Q: What does r2SCAN give for titanium aluminide (TiAl) (P4/mmm, #123) (L1₀, constrained uniaxial strain normal to (001), lateral strains zero) (remark: run without spin, though a magnetic state lies lower at the highest stress; past the first instability in r2SCAN)?
A: The E_strain at tensile strain ε = 24% is 384.7 meV atom⁻¹, the E_strain at tensile strain ε = 27% is 465.9 meV atom⁻¹, the E_strain at tensile strain ε = 30% is 550.4 meV atom⁻¹, the E_strain at tensile strain ε = 33% is 636.8 meV atom⁻¹, the E_strain at tensile strain ε = 36% is 724.1 meV atom⁻¹ and the E_strain at tensile strain ε = 39% is 811.2 meV atom⁻¹.

Q: What does HSE06 give for C on Al's site next to Zn on Al's site in α-Al2O3 (R-3c) (charge +3, spin 3/2, about C3 symmetry, nucleus: Al with 6 O at 1.84 to 2.00 Å, 1.86 Å from the atom with the most spin, mean of 3 alike) (remark: a state with opposed spins is lower; the ground state is unsure)?
A: The e²qQ/h of ²⁷Al is 2.21 MHz, the η is 0.68, the spin density integrated over the atom's Voronoi cell is -0.005 electrons, the s-orbital spin population in the atom's PAW sphere is -0.002 electrons and the net p-electron spin within the atom's projector augmented-wave sphere is -0.004 electrons.

Q: What does LAK on r2SCAN geometries give for an In atom (bonded to 6 O at 2.10 to 2.62 Å) in a-InGaO (In:Ga = 1:5) (quenched structure 5, no defects) (remark: such values missed their lab check, which had only other elements; a learned potential made the glass)?
A: The ¹¹⁵In nuclear quadrupole coupling constant (C_Q) is 220 MHz.

Task: estimate the HISS + one-dimensional multiphonon theory with HSE06 coupling result for N replacing O in rhombohedral LAO (net spin moment: 0 μB for charge +3, 1 μB for charge +2, metastable defect configuration for charge +2) (remark: it has rearranged away from the named sites; one charge is never the lowest (negative U); from an extrapolated curve; near or past the s-wave limit, so it only shows fast capture; such values missed their lab check badly, and real capture can be far faster).
Answer: electron capture cross section by direct multiphonon emission at 300 K for the defect in charge state +3 2.7e-13 cm²

Task: estimate the DD-r2SCAN result for P replacing N in wurtzite aluminum nitride (P63mc, #186) (N↑ − N↓ equivalent to 1 μB at q = +1 and 0 μB at q = 0) (remark: such values missed their lab check).
Answer: vertical optical emission energy, conduction band to defect, charge +1 before capture 4.33 eV, vertical optical transition energy for electron ionization at q = 0 5.99 eV, vertical photoluminescence energy for hole capture at charge 0 0.65 eV and vertical photoionisation energy for hole release from charge state +1 2.32 eV

Task: estimate the PBEsol ΔSCF on r2SCAN+rVV10 geometries result for an N atom (bonded to 2 C and Si, and to Ta of the surface; one of 2 alike) of intact adsorbed SiH2(NEt2)2 on bare cubic TaN(100), distorted (coverage 0.65 per nm²) (remark: its lab check passed, but had no case like this; the thin slab distorts; the surface is metastable, as it has a lower form; the slab is probably too thin, so it may be 0.4 eV off; the hole is probably overscreened in this small cell).
Answer: N 1s core-level binding energy (CLBE, Fermi-level reference, aligned to one measured peak) 399.93 eV and N 1s core-level shift with respect to the substrate line 1.29 eV

Task: estimate the B3LYP-D4/C-PCM result for the aqueous oxidation of the Ge-H bond of GeH2(GeH3)-H (a cluster model of germanium) by H2O2 with F⁻ (3 further explicit waters, etchant at 1 mol/L, its parts already together, one-step oxidation) (remark: this method missed its lab check; B3LYP-D4 and ωB97M-V disagree, so the saddle may be misplaced; ωB97M-V's barriers for Ge and SiGe are far above those from measured etch rates).
Answer: Gibbs free energy increase at 25 °C between the two points that define the ωB97M-V barrier 123.4 kJ mol⁻¹

Task: estimate the LAK with a full core hole on r2SCAN geometries result for an O atom (of a hydroxyl; neighbours Ga at 1.85 Å (which has 4 O), Zn at 2.01 Å (5 O); H at 0.966 Å; 0.97 Å from the defect) at interstitial H (charge +1; as a hydroxyl; nearest metals Ga at 2.5 Å, Zn at 2.6 Å, Ga at 2.8 Å, Ga at 3.4 Å and Zn at 3.5 Å) in amorphous Ga-Zn oxide (Ga:Zn = 5:1) (1 eV broadening, energy scale calibrated to ZnO's measured peak) (remark: not checked against measurements; a learned potential made the glass; includes a lasting rearrangement of the glass).
Answer: σ_peak (O K-edge absorption, 1st of 4 peaks) 1.22 Mb, absolute height of the 2nd of 4 peaks in the oxygen K-edge absorption spectrum 1.13 Mb, O K-edge XAS peak height (absolute cross section, 3rd of 4 peaks) 0.49 Mb and cross section at the 4th of 4 maxima in the O K-edge XANES 0.46 Mb

Q: What does rev-vdW-DF2 give for O at a subsurface interstitial site of the Si/Ti-terminated Ti5Si3(0001) surface (oxygen overlayer of 10.4 atoms/nm² (5 per cell), most loosely bound atom at its most stable interstitial site 2.15–4.3 Å deep, others left adsorbed) (remark: this method missed its lab check on pure metals; reference state: metastable, as a structure with one of the layer's atoms under the surface lies lower)?
A: The E_rel with respect to O_ads is -2.30 eV.

Task: estimate the PBEsol ΔSCF on r2SCAN+rVV10 geometries result for an F atom (bonded to C of the surface) of reacted XeF2 (split into Xe (with no bond to the surface), CH3F (with CH3 from the slab, with no bond to the surface) and F (on Si)) on Si(111), with one CH3 on each top Si atom (coverage 0.87 per nm²) (remark: not checked against measurements; other products may be lower).
Answer: F 1s binding energy minus that of F bonded to Xe in gaseous XeF2 -0.05 eV

Task: estimate the r2SCAN+rVV10//rev-vdW-DF2 result for chd adsorbed on Ru(0001) precovered with 1.9 chd per nm² (1.59 nm² cell, chd: 1,3-cyclohexadiene) (remark: the same calculation in rev-vdW-DF2 missed its lab check on clean surfaces).
Answer: adsorption energy ΔE_ads (exothermic negative) -2.30 eV

Task: estimate the r2SCAN ΔSCF on r2SCAN+rVV10 geometries result for an F atom (bonded to C, and to Hf of the surface) of intact adsorbed CF2 on amorphous HfO2 with 6.7 OH per nm² (coverage 0.84 per nm²) (remark: its lab check passed, but had no case like this; one small patch, and a learned potential made the glass; partly dissociated, with a bond stretched by over 18%; at best metastable, as a reacted form is lower; a bond of the surface opens).
Answer: F 1s BE (vs. E_vac of the adsorbate-free surface, one-point calibration to experiment) 689.69 eV

Q: What does HSE06 give for a Li–vacancy defect pair (Li_Mg–V_Mg) in rock-salt magnesia (charge -1, spin 1, about C2v symmetry, nucleus: O with 6 Mg at 2.09 to 2.15 Å, 2.89 Å from the atom with the most spin, mean of 2 alike)?
A: The oxygen-17 hyperfine interaction tensor eigenvalue closest to zero is 1.15 MHz, the ¹⁷O A-tensor eigenvalue of intermediate magnitude is 1.17 MHz, the oxygen-17 hyperfine interaction tensor eigenvalue farthest from zero is -9.00 MHz and the A_iso^core(¹⁷O) is 2.73 MHz.

Task: estimate the r2SCAN-D4/SMD//B3LYP-D4 with no outer waters result for the aqueous conversion of [TaO(C9H6NO)(OH)3]⁻ (distorted octahedral, singlet, ligand bound by 1 phenolic O and 1 ring N) to [Ta(C9H6NO)(OH)5]⁻ (octahedral, singlet, ligand bound by 1 phenolic O) (balanced by liquid water; ligand, in any protonation state: 8-hydroxyquinolinate) (remark: not checked against measurements).
Answer: standard ΔG at 25 °C 29.4 kJ mol⁻¹

Task: estimate the r2SCAN result for Os on Ti's site in rutile TiO2 (P42/mnm) (net spin 3 μB at charge +1 and 2 μB at charge 0) (remark: depends on the cell's size; this method missed its lab check).
Answer: (1+/0) CTL above the VBM 1.69 eV and donor ionization energy (1+/0) 0.52 eV

Q: What does rev-vdW-DF2 give for the band of the O-H stretch of weakly hydrogen-bonded OH bonded to Si (one mode per cell) at the reacting site after the step O-HfCl3* + MeNH2 → O-HfCl2(NHMe)* + HCl (earlier: HfCl4 binds at O-H and loses Cl as HCl) on α-cristobalite SiO2(101) with 4.9 single silanols per nm² (1.6 nm² cell) (remark: such values missed their lab check in r2SCAN+rVV10; the product may have lower forms)?
A: The band position (harmonic approximation) is 3664 1/cm.

Q: What does HSE06 give for an Al–F defect pair (Al_Zr–F_O) in monoclinic zirconium dioxide (charge +1, spin 1/2, on the O site with 3 Zr at a mean 2.09 Å, about C1 symmetry, nucleus: O with 3 Zr at 2.05 to 2.17 Å, 2.74 Å from the atom with the most spin) (remark: a lower, rearranged state exists)?
A: The net p-electron spin within the atom's projector augmented-wave sphere is 0.041 electrons.

Q: What does harmonic transition-state theory on optB88-vdW//rev-vdW-DF2 give for NH* dissociation into H* and N* on Mo(321) with 14.4 preadsorbed NH per nm² (surface cell area 1.11 nm²) (remark: the same calculation in rev-vdW-DF2 missed its lab check on clean surfaces' barriers; the layer rearranges into a higher form than its reference, and a lower one may exist; the search may have missed a lower arrangement of the layer)?
A: The log10 of the forward rate constant in s⁻¹ at 200 °C is 4.3, the log10 of the forward rate constant in s⁻¹ at 300 °C is 5.8, the log10 of the forward rate constant in s⁻¹ at 400 °C is 6.9 and the base-10 logarithm of the per-site reverse rate constant in s⁻¹ at 300 °C and unit coverages is 0.8.

Task: estimate the r2SCAN result for Cu_Al at the coincidence-site-lattice interface between Al-terminated θ-CuAl2(001) and Ta-terminated WC-type TaN(0001) (energetically preferred site, antisite coverage of one per 1.08 nm², surface unit cells matched 3:15, relative rotation 15°, 0.1% and -3.7% strain on TaN) (remark: an idealized interface, with no sites tried inside the TaN).
Answer: nearest-neighbour Cu-Cu distance of the antisite atom 2.46 angstrom, nearest-neighbour Cu-Al distance of the antisite atom 2.49 angstrom, AIM charge of the Cu antisite -0.59 e and V_Voronoi of the Cu antisite atom 14.5 Å3

Task: estimate the r2SCAN+rVV10 result for the reaction NH2N(CH3)2(g) → NH2* + N(CH3)2* (dissociative adsorption; NH2 goes to the In atom and N(CH3)2 to the N atom) at two bonded surface atoms (bare In and bare N) on clean (10-10) face of InN (1.61 nm² surface cell) (remark: a carrier lies partly on the slab's underside).
Answer: difference in zero-point energy between the transition state and the adsorbed state -0.06 eV, zero-point energy correction to the transition-state energy relative to the separated reactants 0.03 eV, zero-point energy correction to the adsorption energy before reaction 0.09 eV and zero-point energy correction to the reaction energy from the separated reactants to the product 0.00 eV

Task: estimate the PBEsol result for a 4-atom Zn cluster on bare β-Mo2N(001) (lowest flat-lying form).
Answer: shortest Zn-Zn bond length in the cluster 2.83 angstrom, shortest adsorbate–N(surface) distance 2.09 angstrom, net Bader charge of the cluster -0.26 e, total Hirshfeld spin moment of the cluster 0.0 μ_B and metal–support adhesion energy of the whole cluster, with the free cluster held in its adsorbed shape (positive if bound) 6.74 eV

Task: estimate the DD-PBE0 on HSE06 geometries result for a Hf–vacancy defect pair (Hf_La–V_O) in hexagonal lanthana (charge -2, spin 3/2, on the O site with 4 La at a mean 2.39 Å, about C3v symmetry, nucleus: La with 7 O at 2.36 to 2.80 Å, 3.69 Å from the atom with the most spin) (remark: hardly checked against measurements for such a metal; the ground state is unsure; the orbital term is left out, and may be large; the isotropic part lacks core polarization).
Answer: isotropic HFCC for lanthanum-139 57.1 MHz and anisotropic ¹³⁹La hyperfine coupling constant b (A∥ = a + 2b) 6.86 MHz

Q: What does r2SCAN give for a Sb–vacancy defect pair (Sb_Si–V_Si) in zinc-blende SiGe (F-43m, #216) (alloy with ordered site occupancy, spin-only moment 2 μ_B at charge state -1, 1 μ_B at charge state -2) (remark: the same atoms are lower as another defect; the spin is unsure; it has rearranged away from the named sites; this method missed its lab check)?
A: The (1-/2-) CTL above the VBM is 0.26 eV and the (1-/2-) CTL below the CBM is 0.51 eV.

Q: What does r2SCAN+rVV10 give for the clean Ta(110) surface after uptake of 26.1 O atoms/nm² (0.92 nm² surface cell) (remark: a rebuilt layer, which a real surface needn't reach)?
A: The mean Bader charge of lifted surface Ta bonded to 5 O from the added atoms, before modification is -0.12 e, the ⟨q_Bader⟩ after modification, lifted surface Ta bonded to 5 added O is 2.89 e, the average length of the intact Ta–Ta back bonds before surface modification, for a lifted surface Ta that binds 5 added O is 2.853 angstrom and the mean Ta–Ta back-bond length after modification (intact bonds, lifted surface Ta bound to 5 added O) is 3.163 angstrom.